According to DFT (PBEsol), a (10-10) film of Ru (about 7 Å thick, with Ir for the outermost Ru) has a work function φ of 5.63 eV.
According to DFT (PBEsol), a (001) film of VW2 (about 13 Å thick ({110} on the underlying cubic axes), with Mo for the outermost W) has a work function φ of 4.63 eV.